Computed values

compound	method	remark	W_sep [J m⁻²]	work of adhesion Wad (at most 2γ_metal) [J m⁻²]	equilibrium contact angle [deg]
Na(110) on TiO2-ended BaTiO3(001) (cubic perovskite structure)	r2SCAN+rVV10	this method failed a lab check: a work of adhesion's change between two substrates	1.54	0.53	0